Simulation summary

* bare Cu(111) versus methylated amorphous SiO2 (SiOCH model) with 2.8 Si-CH3 per nm² and 1.4 OH per nm², initial uptake of bis(ethylcyclopentadienyl)ruthenium after the inhibitor acetylacetone (enol) (100 Pa; a layer with a one-molecule gap in each cell wherever it stays), precursor at 10 Pa: transition-state theory on rev-vdW-DF2//r2SCAN+rVV10 (no better than guessing on published processes) (remark: this method missed its lab check on sticking probabilities; first steps on ideal surfaces, not a film's selectivity; one patch of a glass that a learned potential made; the limits are for a further step that takes 1 s or no time; the slab may have a lower form; this approach missed its lab check on selectivity; uptake on Cu(111) may be too high; uptake on SiOCH may be too high) lower bound on the base-10 logarithm of the uptake rate on Cu(111) relative to SiOCH at 150 °C 12.1, lower bound on the base-10 logarithm of the uptake rate on Cu(111) relative to SiOCH at 250 °C 11.2, lower bound on the base-10 logarithm of the uptake rate on Cu(111) relative to SiOCH at 350 °C 8.9, maximum log10 ratio of uptake rates, Cu(111) over SiOCH, at 150 °C (upper bound) 17.2, maximum log10 ratio of uptake rates, Cu(111) over SiOCH, at 250 °C (upper bound) 13.0, maximum log10 ratio of uptake rates, Cu(111) over SiOCH, at 350 °C (upper bound) 10.4